Formula  Symmetry  Case  observed  Method  Remark  Result
YAuCu4  F-43m  +4.5% biaxial strain in the (001) plane  -  PBE  -  electronic DOS in a window of about ±0.2 eV centered on the Fermi energy 0.505 states/eV per atom; strain energy per atom 23.86 meV atom⁻¹; average in-plane normal stress (+ tensile, − compressive) 5.545 GPa
vanadium cadmium nitride V3CdN  Pm-3m  -  -  PBE  doubtful  electronic DOS in a window of about ±0.2 eV centered on the Fermi energy 1.252 states/eV per atom
GaGe2SbTe5  P3m1  ε_biax = -1.5% in the (0001) plane  -  PBE+rVV10L  -  electronic DOS in a window of about ±0.2 eV centered on the Fermi energy 0.370 states/eV per atom
TlAsGe2N4  I-4  under 8 GPa  -  revTPSS  -  electronic DOS in a window of about ±0.2 eV centered on the Fermi energy 0.477 states/eV per atom
merenskyite (palladium ditelluride)  -  under 1.5 GPa  -  PBE  -  electronic DOS in a window of about ±0.2 eV centered on the Fermi energy 0.487 states/eV per atom; average vF 6.609 10⁵ m/s
intermetallic AuZn2Sn2  Ccc2  -  -  PBE+D3(BJ)  -  electronic DOS in a window of about ±0.2 eV centered on the Fermi energy 0.394 states/eV per atom
intermetallic TiMoCoNi  F-43m  -  -  PBE  -  electronic DOS in a window of about ±0.2 eV centered on the Fermi energy 1.315 states/eV per atom; average vF 1.966 10⁵ m/s; free-carrier plasma energy averaged over all directions 3.871 eV; bulk resistivity × MFP, directional mean 8.780 10⁻¹⁶ Ω m²
gold indium antimonide Au2InSb  P21/m  -  -  LDA  doubtful  electronic DOS in a window of about ±0.2 eV centered on the Fermi energy 0.485 states/eV per atom
intermetallic TiCo  Pm-3m  under 8 GPa  -  PBEsol  doubtful  electronic DOS in a window of about ±0.2 eV centered on the Fermi energy 1.139 states/eV per atom; spin polarization near the Fermi level 5.26 %; maximum local spin moment 0.601 μB; free-carrier plasma energy averaged over all directions 5.718 eV; bulk resistivity × MFP, directional mean 5.897 10⁻¹⁶ Ω m²
YLuAsBi  R3m  -  -  PBE  -  electronic DOS in a window of about ±0.2 eV centered on the Fermi energy 0.182 states/eV per atom; average vF 6.642 10⁵ m/s
tantalum niobium carbide TaNbC  P2/m  -  -  PBEsol  -  electronic DOS in a window of about ±0.2 eV centered on the Fermi energy 0.314 states/eV per atom
fcc copper  -  -  shear modulus 44 GPa (fcc), Young's modulus 124 GPa (fcc), Poisson's ratio 0.33 (polycrystal, cast), longitudinal speed of sound 4760 m/s (fcc)  PBE+D3(BJ)  -  electronic DOS in a window of about ±0.2 eV centered on the Fermi energy 0.299 states/eV per atom; average vF 10.94 10⁵ m/s; Hill-averaged shear modulus GH 62.57 GPa; Hill-averaged Young's modulus 166.9 GPa; Poisson's ratio νH in the Hill approximation 0.334; isotropic aggregate VP 5.216 km s⁻¹